Within r²SCAN+rVV10, Ag2MgSiTe4 (#82) (temperature: 300) is found to have a lattice thermal conductivity along [001] at 300 K obtained by solving the BTE with r2SCAN force constants of 0.77 W/(m·K).

Cu2ZnSiSeS3 (#8) was studied in r²SCAN+rVV10, where its volume per atom equals 18.4 A^3/atom.

hexagonal La2O3 (P-3m1) was studied in r²SCANh, where its formation enthalpy equals -3.71 eV per atom. As measured, it has a formation enthalpy of -3.7181 eV/atom (A-type, 298 K).

Within r²SCAN+rVV10, the (100) surface of V3Mn4Al (Pmmm) is found to have a surface energy γ of 2.31 J/m2.